Calculated properties

At the r²SCAN+rVV10 with HSE06 band edges level, tetragonal CuAlSe2 (110) grown on cubic ZnSe (110) shows a valence band offset of CuAlSe2 with respect to ZnSe of 0.366 eV and a conduction band offset of CuAlSe2 with respect to ZnSe of 0.334 eV.
According to r²SCAN+rVV10 with HSE06 band edges, Pnma Sb2S3(100) on I-42d MgGeP2(001) has a valence band offset of Sb2S3 with respect to MgGeP2 of -0.240 eV and a conduction band offset of Sb2S3 with respect to MgGeP2 of -0.540 eV.
According to r²SCAN+rVV10 with HSE06 band edges, cubic Xe (100) grown on cubic PbTe (100) has a valence band offset of Xe with respect to PbTe of -3.40 eV and a conduction band offset of Xe with respect to PbTe of 3.18 eV.
According to r²SCAN+rVV10 with HSE06 band edges, rhombohedral MgAl2Se4 (0001) grown on cubic SrTiO3 (100) has a valence band offset of MgAl2Se4 with respect to SrTiO3 of 1.58 eV and a conduction band offset of MgAl2Se4 with respect to SrTiO3 of 0.203 eV.
According to r²SCAN+rVV10 with HSE06 band edges, P3121 GaPO4(10-12) on P3221 SiO2(01-11) has a valence band offset of GaPO4 with respect to SiO2 of 1.87 eV and a conduction band offset of GaPO4 with respect to SiO2 of 0.722 eV.
At the r²SCAN+rVV10 with HSE06 band edges level, hexagonal Sc2O2S (0001) grown on orthorhombic Cu2CdGeS4 (110) shows a valence band offset of Sc2O2S with respect to Cu2CdGeS4 of -0.791 eV and a conduction band offset of Sc2O2S with respect to Cu2CdGeS4 of 0.754 eV.
At the r²SCAN+rVV10 with HSE06 band edges level, hexagonal WSe2 (0001) grown on cubic K2SiF6 (111) shows a valence band offset of WSe2 with respect to K2SiF6 of 4.76 eV and a conduction band offset of WSe2 with respect to K2SiF6 of -4.03 eV.
At the r²SCAN+rVV10 with HSE06 band edges level, rhombohedral CuGaO2 (01-12) grown on cubic InP (100) shows a valence band offset of CuGaO2 with respect to InP of -0.769 eV and a conduction band offset of CuGaO2 with respect to InP of 0.289 eV.
According to r²SCAN+rVV10 with HSE06 band edges, orthorhombic ScAlN2 (110) [wurtzite (10-10)] grown on cubic BeS (110) has a valence band offset of ScAlN2 with respect to BeS of -0.218 eV and a conduction band offset of ScAlN2 with respect to BeS of -0.0866 eV.
According to r²SCAN+rVV10 with HSE06 band edges, hexagonal BaAgSb (0001) grown on rhombohedral Bi2Te2Se (0001) has a valence band offset of BaAgSb with respect to Bi2Te2Se of 1.78 eV and a conduction band offset of BaAgSb with respect to Bi2Te2Se of 1.84 eV.
At the r²SCAN+rVV10 with HSE06 band edges level, tetragonal AuI (001) grown on tetragonal SnO2 (100) shows a valence band offset of AuI with respect to SnO2 of 3.48 eV and a conduction band offset of AuI with respect to SnO2 of 2.73 eV.
According to r²SCAN+rVV10 with HSE06 band edges, R-3c LaAlO3(10-14) on F-43m ZnS(110) has a valence band offset of LaAlO3 with respect to ZnS of -2.08 eV and a conduction band offset of LaAlO3 with respect to ZnS of -0.237 eV.
According to r²SCAN+rVV10 with HSE06 band edges, cubic ZrO2 (110) grown on cubic CdTe (110) has a valence band offset of ZrO2 with respect to CdTe of -2.73 eV and a conduction band offset of ZrO2 with respect to CdTe of 0.976 eV.
According to r²SCAN+rVV10 with HSE06 band edges, P2/c YTaO4(010) on R-3m Sb2Te3(0001) has a valence band offset of YTaO4 with respect to Sb2Te3 of -3.36 eV and a conduction band offset of YTaO4 with respect to Sb2Te3 of 2.06 eV.
At the r²SCAN+rVV10 with HSE06 band edges level, C2/m Gd3BiO3(100) on Pm-3m BaSnO3(110) (remark: 4f levels left out) shows a valence band offset of Gd3BiO3 with respect to BaSnO3 of 3.88 eV and a conduction band offset of Gd3BiO3 with respect to BaSnO3 of 1.92 eV.
According to r²SCAN+rVV10 with HSE06 band edges, rhombohedral KErS2 (10-14) grown on cubic InP (110) (remark: 4f levels left out) has a valence band offset of KErS2 with respect to InP of -0.696 eV and a conduction band offset of KErS2 with respect to InP of 1.12 eV.